DFT results

fcc Al(100)/orthorhombic KNbO3(100) interface, fit 2
functional: r²SCAN+rVV10
remark: this method failed a lab check: work of separation
work of separation per unit area: 0.613 J/m²

P63mc GaN(0001)A on P63/mmc MoSe2(0001)
functional: r²SCAN+rVV10 with HSE06 band edges
valence band discontinuity ΔEv (positive if higher in GaN): -0.391 eV
conduction band discontinuity ΔEc (positive if higher in GaN): 1.41 eV